First-principles data

At the DFT (r2SCAN) level, La2NiPt3Si4 (space group P-4m2) shows a L* of 72, a CIE 1976 a* coordinate of 2, a colour coordinate b* of 3 and a C* (CIELAB color) of 4. According to DFT (r2SCAN), Mg2O5S (space group C2/m) has a bulk modulus of 65 GPa. According to DFT (r2SCAN), CuMg3PdPtY3 (space group P-6) has a formation enthalpy of -0.64 eV/atom. According to r2SCAN+rVV10, CaMg5(CO3)(PO4)3(OH) (space group P-1) has an abs(CQ) for H of 0.281 MHz, a maximum hydrogen nuclear quadrupole resonance (NQR) frequency of 0.212 MHz, a main component Vzz of the EFG tensor at C of 3.23 ×10²¹ V/m² and a ηQ(C) of 0.06.